VZrMoTe$_{6}$ (#8) was studied in PBEsol+DMFT, where its largest local d moment surviving at long times in the paramagnet equals 0.362 Bohr magnetons, its largest unscreened (instantaneous) d-shell local moment equals 1.943 Bohr magnetons and its QP mass enhancement equals 1.187.
Al$_{2}$NiRu$_{4}$W (#166) was studied in SevenNet-l3i5 (machine-learned potential), where its c$_{44}$ equals 52.35 GPa, its ν$_{VRH}$ equals 0.371, its longitudinal sound speed in the polycrystalline material equals 5.455 km s⁻¹, its polycrystalline shear wave velocity equals 2.467 km s⁻¹ and its Debye temperature derived from elastic moduli equals 346.1 K.
IrBa$_{6}$O (#162) was studied in DFT-r2SCAN, where its average DOS within approximately ±0.2 eV of the Fermi level equals 0.814 states/eV per atom, its Voigt–Reuss–Hill shear modulus equals 4.49 GPa, its polycrystalline Young's modulus (Hill) equals 12.02 GPa, its c$_{11}$ equals 19.89 GPa, its c$_{12}$ equals 6.23 GPa and its c$_{13}$ equals 4.88 GPa.
Within WC, Al$_{3}$AgP$_{2}$Se$_{2}$ (#115) (on the lattice of AgAl3As2Se2) (remark: doubtful) is found to have a directionally averaged hole effective mass (harmonic mean) of 0.460 m₀.
Within PBEsol+DMFT, Ni$_{2}$NbSi (#225) is found to have a largest local d moment surviving at long times in the paramagnet of 0.110 Bohr magnetons, a largest unscreened (instantaneous) d-shell local moment of 1.702 Bohr magnetons and a QP mass enhancement of 1.178.
Within PBEsol+DMFT, HfTa2Fe3 (P4/mmm) is found to have a largest local d moment surviving at long times in the paramagnet of 0.792 Bohr magnetons, a largest unscreened (instantaneous) d-shell local moment of 1.842 Bohr magnetons and a QP mass enhancement of 1.992.
Within DFT-r2SCAN, Al$_{5}$P$_{3}$As$_{2}$ (#5) is found to have a V/N of 21.4 A^3/atom.
Al$_{4}$Mg$_{4}$Cr$_{3}$ (#8) was studied in DFT-r2SCAN, where its average DOS within approximately ±0.4 eV of the Fermi level equals 0.354 states/eV per atom, its near-E$_{F}$ spin polarization equals -23.56 % and its maximum spin magnetic moment on a single atom equals 3.831 Bohr magnetons.